* trigonal HgMg2S2Te (P3m1, no. 156), [0001] axis strained by +1%, remaining dimensions unchanged: DFT (LDA) E_strain 0.641 meV/atom, σ (uniaxial, tension positive) 0.779 GPa
* cubic Co7Al (Fm-3m, no. 225), +1.6% (001) biaxial strain: SevenNet-l3i5 (machine-learned potential) E_strain 1.914 meV/atom, direction-averaged in-plane stress σip (positive for tension) 1.631 GPa
* cubic Ru7Co (Fm-3m, no. 225), under biaxial strain of +1.6% in the (001) plane, other dimensions fixed: PET-OMat-S (machine-learned potential) E_strain 12.90 meV/atom, direction-averaged in-plane stress σip (positive for tension) 9.255 GPa
* ordered BiOCl0.5Br0.5, 2D sheet, both in-plane lattice constants changed by -2%: DFT-r2SCAN E_strain 9.534 meV/atom, avg. in-plane σ2D (tension > 0) -2.942 N/m
* monoclinic GaAl2P3 (Cc, no. 9), under uniaxial strain of -1% in the [100] direction: DFT (LDA) E_strain 0.841 meV/atom, σ (uniaxial, tension positive) -1.301 GPa
* ε-cobalt monosilicide, under uniaxial strain of -1% in the [111] direction: MACE-MPA-0 (machine-learned potential) E_strain 1.197 meV/atom, σ (uniaxial, tension positive) -3.598 GPa
* trigonal ordered Sn0.5Si0.375Ge0.125 (P3m1, no. 156), +1.5% (0001) biaxial strain: DFT-r2SCAN E_strain 5.358 meV/atom, direction-averaged in-plane stress σip (positive for tension) 2.096 GPa
* trigonal MgPb3Sn2S6 (P3m1, no. 156), -1.5% (0001) biaxial strain: DFT-r2SCAN E_strain 3.300 meV/atom, direction-averaged in-plane stress σip (positive for tension) -1.426 GPa
* orthorhombic Rb2PbTe2 (Ibam, no. 72), +0.75% (001) biaxial strain: PET-OMat-S (machine-learned potential) E_strain 0.411 meV/atom, direction-averaged in-plane stress σip (positive for tension) 0.178 GPa
* cubic VReFe4 (F-43m, no. 216), -1% (001) biaxial strain: MACE-MPA-0 (machine-learned potential) E_strain 2.883 meV/atom, direction-averaged in-plane stress σip (positive for tension) -3.933 GPa
* Sc2Cu6Ge (C2/m), +1.5% uniaxial strain along [100]: DFT-PBEsol (remark: doubtful) E_strain 1.599 meV/atom
* tetragonal AgAuZnSiS4 (I-4, no. 82), under biaxial strain of +2% in the (001) plane, other dimensions fixed: DFT-r2SCAN E_strain 7.143 meV/atom, direction-averaged in-plane stress σip (positive for tension) 2.756 GPa
* spinel zinc gallium oxide, [001] axis strained by +1.6%, remaining dimensions unchanged: GFN1-xTB (tight binding) E_strain 1.085 meV/atom, σ (uniaxial, tension positive) 1.821 GPa
* monoclinic CuAgGeS3 (Cm, no. 8), -2.25% (001) biaxial strain: SevenNet-l3i5 (machine-learned potential) E_strain 4.608 meV/atom, direction-averaged in-plane stress σip (positive for tension) -1.583 GPa
* tetragonal Pb6CdS7 (I4/mmm, no. 139), under biaxial strain of +1% in the (001) plane, other dimensions fixed: PET-OMAD-S (machine-learned potential) E_strain 2.069 meV/atom, direction-averaged in-plane stress σip (positive for tension) 1.290 GPa
* monoclinic tungsten diphosphide (WP2) (C2/m, no. 12), +1.12% shear deformation between [010] and [100]: SevenNet-l3i5 (machine-learned potential) E_strain 0.335 meV/atom, shear component of the stress tensor 0.628 GPa